{"compound": "monoclinic ZrO2", "system": "Zr-site Os (Os_Zr), charge 0, spin 1, about C1 symmetry, nucleus: Zr with 7 O at 2.06 to 2.33 Å, 3.36 Å from the atom with the most spin", "method": "DFT-HSE06", "remark": "hardly checked against measurements for such a metal; the isotropic part is numerically unsure by about 3 MHz; the isotropic part lacks core polarization", "principal ⁹¹Zr hyperfine value (smallest in size) [MHz]": -7.64, "principal ⁹¹Zr hyperfine value (middle in size) [MHz]": -8.08, "principal ⁹¹Zr hyperfine value (largest in size) [MHz]": -9.99}